{"compound": "InIrO4", "space_group": "P21/c", "system": "(11-1) surface, ending in O over O and O", "method": "r2SCAN", "work function [eV]": 5.96}
{"compound": "Mn2RuSn", "space_group": "No. 119", "system": "(001)-oriented surface, top layer MnSn, then MnRu", "method": "r2SCAN", "work function [eV]": 4.40}
{"compound": "Y2Sc4Al3C3", "space_group": "C2/c", "system": "(110) surface, ending in Al over Y, C, Y, Al, Y, C, Sc, Sc and C", "method": "r2SCAN", "work function [eV]": 3.09}
{"compound": "L12 MnNi3", "space_group": "No. 221", "system": "(110)-oriented surface, top layer a half layer of Ni, then MnNi", "method": "r2SCAN", "work function [eV]": 4.26}